DFT results

With r²SCAN, we obtain for the defect complex of Ge_Si with off-centre C_Ni in NiSi (Pnma) (MnP type structure, 96-site supercell, 2.39 Å apart, on lattice sites 2.36 Å apart, sharing no host neighbours, C beside 3 Si and 1 Ni) a shortest C-Si interatomic distance of 1.86 Å and an offset Δr(C) from the lattice site of 0.96 Å.
With optB88-vdW//rev-vdW-DF2, we obtain for the reaction Ni(EtCp)2* + H* → Ni(EtCp)* + EtCpH* on Al-terminated NiAl(100) (EtCpH: 1-ethylcyclopentadiene) (remark: the same calculation in rev-vdW-DF2 missed its lab check; the path may rise further; only an estimate, as no saddle converged) an activation energy relative to the separately adsorbed reactants of 1.23 eV.
Calculations on tantalum-site gadolinium (Gd_Ta) in LiNbO3-type TaLiO3 (in the growth that favours it most, with chemical potentials relative to the elements of -8.28 eV for Gd and -8.51 eV for Ta) with r2SCAN with HSE06 band edges (remark: the guest's 4f shell is frozen; not checked against measurements) yield a defect formation energy ΔH_D,q (q = +2, E_F = E_V) of 2.40 eV, a defect formation energy ΔH_D,q (q = -2, E_F = E_V) of 7.30 eV and a midgap formation energy of 1.86 eV.
Calculations on the wet-etch step in which aqueous OH⁻ breaks the Mo-O bond of the MoO3 cluster model MoO2(OH)-OMoO2OH (1 further explicit water, etchant at 1 mol/L, hydrolysis) with ωB97M-V/C-PCM//B3LYP-D4 (remark: this method missed its lab check; includes the metal's uptake of water; the metal may hold too few waters; with so few waters the separated reactants lie too high, so the etchant seems too reactive; forms with a further bridge, which can be much lower, were left out) yield a reactant-complex free energy at 25 °C, referenced to the free reactants of -123.5 kJ mol⁻¹, a Gibbs free energy of activation for Mo–O bond cleavage at 25 °C relative to the separated reactants of -137.9 kJ mol⁻¹ and a free energy of the product complex with respect to the isolated reactants at 25 °C of -135.7 kJ mol⁻¹.
With LAK on r2SCAN geometries, we obtain for an H atom (neighbours Ga at 1.57 Å (which has 3 O), Ga at 1.85 Å (3 O); nearest O at 2.51 and 2.72 Å; H at 2.08 Å) at an O vacancy holding two H (charge 0; as two H on metals; the missing O was bonded to 2 Ga and 1 Zn; nearest metals Ga at 1.7 Å, Ga at 2.0 Å, Zn at 2.4 Å, Zn at 3.0 Å and Zn at 3.3 Å) in gallium zinc oxide (amorphous, 1 Ga per 1 Zn) (remark: such values missed their lab check, which had only other elements; a learned potential made the glass) a nuclear quadrupole coupling constant C_Q of ²H of 0.105 MHz and an asymmetry parameter η of the electric field gradient tensor of 0.06.
With harmonic transition-state theory on r2SCAN+rVV10//rev-vdW-DF2, we obtain for RhCl3* → RhCl2* + Cl* on Rh(111) precovered with 7.9 NH/nm² (1.01 nm² cell) (remark: the same calculation in rev-vdW-DF2 missed its lab check on clean surfaces' barriers; the layer rearranges into a higher form than its reference, and a lower one may exist; the slab's lower magnetic state isn't used; may be too fast, as any rise to the separated fragments isn't counted) a lg(k_fwd/s⁻¹) at 200 °C of 9.2, a lg(k_fwd/s⁻¹) at 300 °C of 9.8, a lg(k_fwd/s⁻¹) at 400 °C of 10.3 and a log10 of the reactive uptake coefficient at 300 °C, excluding site blocking by the layer of 0.0.
With r2SCAN ΔSCF, we obtain for a Ti atom (bonded to 4 N at 2.00 to 2.09 Å, 1 F at 2.27 Å and 1 O at 2.29 Å; bonded to the added F; in the electrode's outer plane) at F on N's site (in the electrode's outer plane) in a stack of TiN(001)–monoclinic HfO2(010)–TiN(001) sandwich structure (remark: atoms' shifts narrowly missed their lab check; one small model of the interface; the stack has a lower, rebuilt form) a XPS binding-energy shift of Ti 2p from the same atom's defect-free value of -0.18 eV.
With DD-r2SCAN, we obtain for a selenium–fluorine defect pair (Se_Si–F_i) in diamond cubic Si (Fd-3m) (in its lowest form at each charge) a donor level (0/1+) above E_v of 0.99 eV, a pressure coefficient of the (+1/0) transition level relative to the valence band maximum of -12 meV/GPa and a rate of change with pressure of E_C − E_T for the (+1/0) level of -5 meV/GPa.
Calculations on a Hf atom (bonded to 4 Cl, and to 3 O of the surface) of intact adsorbed HfCl4 on hydroxylated monoclinic HfO2(001), with 7.6 bridging OH per nm² (coverage 0.95 per nm²) with r2SCAN+rVV10 (remark: partly dissociated, with a bond stretched by over 18%) yield a smallest bond length d(Hf–Cl) of 2.36 Å, a length of the longest hafnium–chlorine bond of 2.73 Å, a closest Hf–O contact distance to the surface of 2.05 Å, a maximum bond length r_max(Hf–O_surf) of 2.47 Å and a height along the surface normal, measured from the adsorbate-free slab's topmost heavy atom of 1.4 Å.
With DD-r2SCAN, we obtain for a lithium–hydrogen defect pair (Li_Ga–H_i) in monoclinic Ga2O3 (on the Ga site with 4 O neighbours at a mean 1.84 Å, net spin 2 μB at charge +1 and 1 μB at charge 0) (remark: the host also self-traps holes; such values missed their lab check) a photon energy of vertical emission on hole capture at charge 0, if radiative of 0.54 eV and a vertical optical ionization energy, hole to the valence band, initial charge state +1 of 3.30 eV.
Calculations on a boron–phosphorus defect pair (B_Si–P_Si) in Si2N2O (Cmc21) (charge +1, spin 1/2, about C1 symmetry, nucleus: O with 1 B at 1.43 Å and 1 Si at 1.62 Å, 2.47 Å from the atom with the most spin) with PBEsol on HSE06 geometries (remark: not fully relaxed) yield an isotropic part of the ¹⁷O hyperfine tensor of -3.16 MHz, a ¹⁷O dipolar hyperfine coupling T (A∥ = a_iso + 2T) of -11.4 MHz, a C_Q(¹⁷O) of -6.07 MHz and a spin density integrated over the atom's Voronoi cell of 0.069 electrons.
Calculations on one impact of a neutral 25 eV Ar atom on β-Si3N4(0001) covered with NH2 (6.0 nm⁻²) and NH (6.0 nm⁻²) (incident along the normal, on a line that passes 1.55 Å from H 0.1 Å above the top and 0.40 Å from H 0.8 Å below the top, slab at 0 K, depths below the host's highest atom, negative above it) with r2SCAN molecular dynamics (remark: one trajectory, not a mean) yield a distance from the impinging particle to its closest neighbor after 37.1 fs of simulation time of 2.09 Å, a distance from the impinging particle to its closest neighbor after 54.4 fs of simulation time of 2.16 Å, a distance from the impinging particle to its closest neighbor after 91.4 fs of simulation time of 2.21 Å, a distance from the impinging particle to its closest neighbor after 119.8 fs of simulation time of 2.20 Å, a distance from the impinging particle to its closest neighbor after 160.8 fs of simulation time of 2.41 Å and a distance from the impinging particle to its closest neighbor after 186.6 fs of simulation time of 3.11 Å.
With HSE06, we obtain for aluminum-site manganese (Mn_Al) in sapphire (Al2O3) (net spin 3 μB at charge +1 and 4 μB at charge 0) a mass-weighted lattice relaxation ΔQ between the +1 and 0 charge states of 1.46 amu^½ Å and a ΔR_max between charge states +1 and 0 of 0.18 Å.
With rev-vdW-DF2, we obtain for the reaction SiHCl3* → SiCl3* + H* on Si-terminated C54-TiSi2(111) precovered with 8.8 CH3 per nm² (1.36 nm² cell) (remark: this method missed its lab check on clean surfaces' barriers; the barrier may be too high, as the path starts above the reactants' lowest state; the surface itself rearranges; the layer rearranges into a higher form than its reference, and a lower one may exist; may include a further rebuilding of the surface; a lower path, on which other bonds change too, may exist; the barrier may be too low, as DFT didn't follow the whole path) a transition-state energy referenced to the vapour-phase reactant of 1.21 eV.
Calculations on an ordered monolayer of the thiol C6HF5S (R-SH → RS* + ½ H2, R = pentafluorophenyl) on bare Mo(110) (2.86 molecules per nm², 1 per cell) with r2SCAN+rVV10 on rev-vdW-DF2 geometries (remark: not checked against measurements) yield a surface work function prior to functionalisation of 4.76 eV.
With HSE06-D3(BJ)//r2SCAN+rVV10, we obtain for the reaction I* + H* → HI(g) (recombinative desorption) at the two atoms of one dimer (Si-I and Ge-H) on Si(001)-(2×1):H surface, apart from the reacting sites (2.36 nm² cell) (remark: not checked against measurements) an energy change of reaction, final state = separated products of 2.89 eV, a ΔE_rxn (adsorbed products, before desorption) of 2.30 eV and a desorption energy E_des (gaseous product) of 0.59 eV.